PBEsol run on rhodium silicide (space group Pnma, orthorhombic), rearranged defect originating from C_Rh (remark: not checked against measurements; a host atom left its site as it relaxed) finished: formation energy relative to that of C's most stable site (extreme Rh-rich limit, where a native defect costs no energy) = 3.71 eV, formation energy relative to that of C's most stable site (extreme Si-rich limit, where a native defect costs no energy) = 0.00 eV, formation energy relative to that of C's most stable site (chemical potentials midway between their two extremes) = 0.69 eV
r2SCAN run on CaSi2 (space group R-3m), rearranged defect that began as C on Ca's site (remark: not checked against measurements; a host atom left its site as it relaxed) finished: formation energy relative to that of C's most stable site (extreme Ca-rich limit, where a native defect costs no energy) = 4.37 eV, formation energy relative to that of C's most stable site (extreme Si-rich limit, where a native defect costs no energy) = 0.16 eV, formation energy relative to that of C's most stable site (chemical potentials midway between their two extremes) = 2.27 eV